Calculated properties

Formula, Space group, System, Functional, Remark, Result
ordered In0.75Ga0.25P, Pmmm, at 1.5 GPa, PW91, doubtful, density of states within about 0.2 eV of the Fermi level 0.363 states/eV per atom
rock-salt LaTe, -, -, vdW-DF-cx, -, density of states within about 0.2 eV of the Fermi level 0.659 states/eV per atom; mean Fermi velocity 6.960 10⁵ m/s
PdNiSi2, P4mm, at 1.5 GPa, PBEsol, -, density of states within about 0.2 eV of the Fermi level 0.281 states/eV per atom; mean Fermi velocity 6.394 10⁵ m/s
GaCu2Sr, R-3m, +1% uniaxial strain along [0001], WC, -, density of states within about 0.2 eV of the Fermi level 0.477 states/eV per atom; mean Fermi velocity 6.375 10⁵ m/s
Pt2Ni2GeSi3, Pm, -, PBEsol, -, density of states within about 0.2 eV of the Fermi level 0.316 states/eV per atom
W2SbP2, P63/mmc, -, r2SCAN+rVV10, -, density of states within about 0.2 eV of the Fermi level 0.649 states/eV per atom
zinc-blende FeN, -, +1.6% uniaxial strain along [110], r²SCAN, -, density of states within about 0.2 eV of the Fermi level 0.543 states/eV per atom; mean Fermi velocity 4.105 10⁵ m/s
SnHfS4, Cmmm, at 3 GPa, PBE, -, density of states within about 0.2 eV of the Fermi level 0.070 states/eV per atom
TaZrSiGe, Pmm2, at 16 GPa, PBE, -, density of states within about 0.2 eV of the Fermi level 0.421 states/eV per atom
NbZrPbSrO6, P4mm, at 5 GPa, PBEsol, -, density of states within about 0.2 eV of the Fermi level 0.370 states/eV per atom
NaMnCl4, Cmmm, -, PBEsol, -, density of states within about 0.2 eV of the Fermi level 0.248 states/eV per atom; spin polarisation near the Fermi level 100 %; largest spin moment on one atom 3.641 μB
Ta2WGe2Si4, C2, -, PBEsol, -, density of states within about 0.2 eV of the Fermi level 0.310 states/eV per atom
Ni2PdIrSi2Ge2, Pm, +0.75% biaxial strain in the (001) plane, LDA, -, density of states within about 0.2 eV of the Fermi level 0.303 states/eV per atom
GaMoAs, I4mm, -1.6% biaxial strain in the (110) plane, PW91, -, density of states within about 0.2 eV of the Fermi level 0.199 states/eV per atom; mean Fermi velocity 3.527 10⁵ m/s
TaMoSe4, P-6m2, -, vdW-DF-cx, -, density of states within about 0.2 eV of the Fermi level 0.439 states/eV per atom
GaGeSbSe4, I-4m2, -, PBE, -, density of states within about 0.2 eV of the Fermi level 0.295 states/eV per atom